{"formula": "cubic F6K2MoNa", "sg": "No. 225", "case": "(100) face", "xc": "r2SCAN+U", "surface formation energy [J m⁻²]": 0.44}
{"formula": "rhombohedral MgO3Zr", "sg": "No. 161", "xc": "DFT (r2SCAN)", "hydrostatic charge constant (d_h) [pC/N]": 3.6, "minimum principal converse piezoelectric coefficient d with the field along the polar axis [pC/N]": 1.1, "maximum shear-mode piezoelectric charge coefficient [pC/N]": 9.3, "largest squared coupling factor of the thickness-shear mode [%]": 3.3}
{"formula": "tetragonal Fe5Ni3", "sg": "No. 123", "xc": "r2SCAN, from the optical spectrum", "Drude plasma frequency [eV]": 6.73}
{"formula": "chalcopyrite AgGaSe2", "sg": "I-42d", "xc": "an independent-particle absorption spectrum (r2SCAN, shifted to HSE06's gap)", "photovoltaic efficiency limit for an absorber thickness of 50 nm [%]": 11.6, "calculated absorption onset offset E_onset − E_g [eV]": 0.14}